We ran r²SCAN on a neutral O-site vacancy (4-fold site) in RbAmCO$_5$ (P6$_3$/mmc) (supercell of 48 atoms) and found that its net spin magnetization integrated over the cell is 26 μB and its maximum local spin moment is 5.793 μB.
We ran r²SCAN on a neutral B interstitial in Ni$_6$SiS$_2$ (I4mm) (supercell of 36 atoms) and found that its maximum host-atom displacement Δr$_{max}$ is 1.113 angstrom.
We ran HSE06+D3(BJ) on Si substituting for Ga in GaPSe4 (P-42c) (1 in 4) and found that its theoretical widest band gap in the vicinity of the Fermi level is 2.058 eV and its theoretical energy gap between occupied and unoccupied states is 0.000 eV.
We ran rMS-RPBEl on In8Al8S15I (Cm) and found that its density of states within about 0.4 eV of the Fermi energy is 0.053 states/eV per atom.
We ran LDA on a neutral S-site vacancy in a sheet of NiTeS (supercell of 36 atoms) (remark: doubtful) and found that its E$_{vac}$ − E$_F$ is 4.54 eV.
We ran GGA-PBEsol on a MgHgSe$_2$(100) slab (Pna2$_1$) (3.7 Å slab) and found that its theoretical min. direct gap is 1.788 eV.
When the (11-20) surface of InAlTe2 (R3m) (6.1 Å film) is calculated with r²SCAN, the theoretical min. direct gap is 0.861 eV.
We ran HSE06 on MoNbAs$_3$ (C2/m) and found that its theoretical electronic band gap is 0.00 eV.
We ran SevenNet-l3i5+D3(BJ) (machine-learned potential) on P substituting for Se in HfSnS3Se (P-1) (1 in 4) and found that its energy of substitution is 1.76 eV.
We ran GGA-PBEsol on an Y$_3$CuZn$_2$(101) slab (P4/mmm) (9.9 Å slab) and found that its surface energy γ is 1.40 J/m^2.
We ran HSE06+D3(BJ) on WSTe (P-6m2) and found that its theoretical energy gap between occupied and unoccupied states is 0.191 eV.
We ran GGA-PBEsol on a neutral O self-interstitial in BaIrRhO$_6$ (P312) (supercell of 27 atoms) and found that its density of states within about 0.4 eV of the Fermi energy is 0.647 states/eV per atom.
When Y3NiTe (P21/m) is calculated with HSE06, the density of states within about 0.4 eV of the Fermi energy is 0.640 states/eV per atom.
We ran HSE06 on Fe4Ge (I4/m) and found that its net spin moment is 2.17 μB per atom.
When Po$_3$Se (Im-3m) is calculated with PBEsol+SOC, the density of states within about 0.4 eV of the Fermi energy is 0.608 states/eV per atom.
We ran vdW-DF-cx on Mn at the Sn position (site 1 of 2) in SnGe (P-4m2) (substitution level 1/16) (remark: doubtful: it includes the strain energy of another functional's geometry) and found that its energy of substitution is 1.60 eV.
When V substituting for Ag in Ag2CdSiS4 (Pmn21) (1 in 8) is calculated with PBEsol+DMFT, the maximum dynamically screened moment of a d shell in the paramagnetic state is 3.743 μB and the largest equal-time local magnetic moment of any d shell is 3.810 μB.
We ran HSE06 on a Sc$_2$Zr$_3$Zn$_2$(11-20) slab (R3m) (11.9 Å slab) (remark: doubtful: it includes the strain energy of another functional's geometry) and found that its surface energy γ is 1.58 J/m^2.
We ran r²SCAN on Pb at the Cu position in CuInGe$_2$O$_6$ (R3) (substitution level 1/4) and found that its cell parameter a is 5.237 angstrom, its c is 13.35 angstrom, its mean dopant–neighbour distance over the 3 closest atoms is 2.354 angstrom and its per-atom volume change ΔV/V$_0$ is 4.356 %.
When Sb at the Sn position in YIn$_2$SnSe$_4$ (P2/m) (substitution level 1/4) is calculated with r²SCAN, the energy of substitution is 0.38 eV.
When HfPdIn (P-62m) is calculated with GGA-PBEsol, the bulk modulus is 142 GPa.
When a Pt$_5$Zn$_2$Al(100) slab (Pbam) (5.4 Å slab) is calculated with GGA-PBEsol, the E$_{vac}$ − E$_F$ is 4.91 eV.
We ran GGA-PBEsol on In at the Sn position in Ca$_4$SnP (P4/mmm) (substitution level 1/4) and found that its density of states within about 0.4 eV of the Fermi energy is 0.412 states/eV per atom.
When Mn at the Co position in CoNi$_2$Ga$_3$ (P4/mmm) (substitution level 1/4) is calculated with MACE-MPA-0 (machine-learned potential), the energy of substitution is 0.39 eV.
When a SrAl(11-20) slab (R-3m) (11.2 Å slab) is calculated with r²SCAN, the density of states within about 0.2 eV of the Fermi energy is 0.812 states/eV per atom.
When a Co$_3$Si(100) slab (Pmmn) (7.9 Å slab) is calculated with r²SCAN+rVV10, the E$_{vac}$ − E$_F$ is 4.91 eV.
When a Zr$_2$InN(11-20) slab (R-3m) (4.9 Å slab) is calculated with HSE06, the E$_{vac}$ − E$_F$ is 3.48 eV.
We ran GGA-PBEsol on a neutral Ge vacancy in Ir3Ge (I4/mcm) (32-atom cell) and found that its density of states within about 0.4 eV of the Fermi energy is 0.840 states/eV per atom.
When a neutral O-site vacancy in La$_9$In$_3$O$_2$ (P-3m1) (supercell of 28 atoms) is calculated with HSE06, the density of states within about 0.4 eV of the Fermi energy is 0.774 states/eV per atom.
When P at the Se position in stannite Ag$_2$CdSnSe$_4$ (substitution level 1/20) is calculated with GGA-PBEsol, the energy of substitution is 1.19 eV.
We ran GGA-PBEsol on Y$_4$Ag$_4$SeS$_3$Te$_4$ (Pm) and found that its v$_L$ (polycrystal) is 3.822 km/s, its shear sound speed (polycrystalline) is 1.748 km/s and its Θ$_D$ (elastic) is 200.5 K.
When In$_6$As$_5$P (P31m) is calculated with r²SCAN, the volumetric mass density is 5.407 g/cm^3, the average nearest-neighbour interatomic distance is 2.609 angstrom, the cell parameter a is 7.424 angstrom, the c is 7.042 angstrom, the P–neighbour distance averaged over the 4 closest atoms is 2.569 angstrom and the As–neighbour distance averaged over the 4 closest atoms is 2.643 angstrom.